compound & space group & system & functional & remark & result \\
\hline
(110)-oriented monoclinic Ti$_{8}$C$_{3}$N$_{2}$ surface & C2/m, monoclinic & 5.1 Å thick film & GAM & - & electronic DOS in a window of about ±0.2 eV centered on the Fermi energy 1.126 states/eV per atom \\
SrRuP & P4/nmm & - & r²SCAN+SOC & - & electronic DOS in a window of about ±0.2 eV centered on the Fermi energy 0.531 states/eV per atom \\
(11$\bar{2}$0)-oriented hexagonal GaPdSc surface & P$\bar{6}$m2, hexagonal & 8.7 Å thick film & HSE06 & - & electronic DOS in a window of about ±0.2 eV centered on the Fermi energy 0.483 states/eV per atom \\
(001)-oriented cubic AgNi$_{4}$S$_{8}$ surface & F$\bar{4}$3m, cubic & 9.6 Å thick film & MS-B86bl & - & electronic DOS in a window of about ±0.2 eV centered on the Fermi energy 0.442 states/eV per atom \\
(001)-oriented tetragonal RuNb$_{2}$ surface & I4/mmm, tetragonal & 4.8 Å thick film & HSE06 & - & electronic DOS in a window of about ±0.2 eV centered on the Fermi energy 0.998 states/eV per atom \\
tetragonal CuAgHf$_{2}$ & P4mm, tetragonal & - & HSE06 & - & electronic DOS in a window of about ±0.2 eV centered on the Fermi energy 0.452 states/eV per atom; ⟨v$_{F}$⟩ 5.252 10⁵ m/s \\
(001)-oriented cubic V surface & Fd$\bar{3}$m, cubic & 6.3 Å thick film & r²SCAN & - & electronic DOS in a window of about ±0.2 eV centered on the Fermi energy 0.859 states/eV per atom \\
PtCuAl & F-43m & (110) surface, 4.1 Å film & HSE06 & - & electronic DOS in a window of about ±0.2 eV centered on the Fermi energy 0.319 states/eV per atom \\
orthorhombic AuPd$_{2}$Ca$_{3}$ & Cmmm, orthorhombic & - & MS-B86bl & - & electronic DOS in a window of about ±0.2 eV centered on the Fermi energy 0.298 states/eV per atom \\
(100)-oriented tetragonal Ga$_{3}$CuBa surface & I4mm, tetragonal & 4.4 Å thick film & PBEsol & - & electronic DOS in a window of about ±0.2 eV centered on the Fermi energy 0.737 states/eV per atom \\
(100)-oriented tetragonal SnPd$_{2}$BaSb surface & P4/nmm, tetragonal & 4.7 Å thick film & MS-PBEl & - & electronic DOS in a window of about ±0.2 eV centered on the Fermi energy 0.735 states/eV per atom \\
(110)-oriented monoclinic GaZnFe$_{4}$ surface & C2/m, monoclinic & 3.5 Å thick film & HSE06 & - & electronic DOS in a window of about ±0.2 eV centered on the Fermi energy 0.262 states/eV per atom; spin polarization near the Fermi level 48.41 % \\
Ti3RuZn2 & - & (101) film, about 9 Å thick ({310} on the underlying cubic axes), with Nb for the outermost Ti & HSE06 & - & electronic DOS in a window of about ±0.2 eV centered on the Fermi energy 0.371 states/eV per atom; spin polarization near the Fermi level 0.76 %; largest on-site spin moment 1.308 Bohr magnetons \\
(10$\bar{1}$0)-oriented rhombohedral Al$_{3}$Pd$_{4}$Zr surface & R$\bar{3}$m, rhombohedral & 3.8 Å thick film & HSE06 & - & electronic DOS in a window of about ±0.2 eV centered on the Fermi energy 0.496 states/eV per atom \\
(100)-oriented tetragonal Pt$_{2}$Sc$_{2}$Mg surface & P4/mbm, tetragonal & 7.5 Å thick film & TM & doubtful & electronic DOS in a window of about ±0.2 eV centered on the Fermi energy 0.830 states/eV per atom \\
MgTi2C & R-3m & (11-20) surface, 4.6 Å film & AM05 & - & electronic DOS in a window of about ±0.2 eV centered on the Fermi energy 1.117 states/eV per atom \\
Rh$_{4}$Cr & - & slab cut parallel to the (110) plane, slab thickness ca. 13 Å, Miller indices {210} in the underlying cubic lattice, Ir substitution at the outermost Rh positions & LDA & - & electronic DOS in a window of about ±0.2 eV centered on the Fermi energy 1.441 states/eV per atom; largest on-site spin moment 0.009 Bohr magnetons; spin polarization near the Fermi level 12.02 % \\
(110)-oriented cubic Zn$_{2}$PtCo surface & Fm$\bar{3}$m, cubic & 4.2 Å thick film & PBEsol & - & electronic DOS in a window of about ±0.2 eV centered on the Fermi energy 1.158 states/eV per atom; spin polarization near the Fermi level -66.51 %; largest on-site spin moment 1.315 Bohr magnetons \\
AlPd$_{6}$La$_{2}$ & - & slab cut parallel to the (10$\bar{1}$0) plane, film thickness ~10 Å, plane indexed on the ordered lattice, Lu replacing the outermost La atoms & mBEEF & - & electronic DOS in a window of about ±0.2 eV centered on the Fermi energy 0.355 states/eV per atom \\
(010)-oriented orthorhombic Fe$_{11}$Si surface & Cmmm, orthorhombic & 5.9 Å thick film & HSE06 & - & electronic DOS in a window of about ±0.2 eV centered on the Fermi energy 0.472 states/eV per atom; spin polarization near the Fermi level -48.42 %; largest on-site spin moment 3.155 Bohr magnetons \\
(001)-oriented tetragonal YLa$_{4}$Se$_{5}$ surface & I4/m, tetragonal & 9.0 Å thick film & HSE12s & doubtful & electronic DOS in a window of about ±0.2 eV centered on the Fermi energy 0.402 states/eV per atom \\
tetragonal Sn$_{5}$As$_{4}$P & I4/mmm, tetragonal & - & LDA & doubtful & electronic DOS in a window of about ±0.2 eV centered on the Fermi energy 0.413 states/eV per atom \\
orthorhombic BaTeSe & Imm2, orthorhombic & - & HSE06 & - & electronic DOS in a window of about ±0.2 eV centered on the Fermi energy 0.184 states/eV per atom \\
BiInS$_{2}$ & - & slab cut parallel to the (100) plane, film thickness ~12 Å, plane indexed on the ordered lattice, Se replacing the outermost S atoms & HSE06 & - & electronic DOS in a window of about ±0.2 eV centered on the Fermi energy 0.085 states/eV per atom \\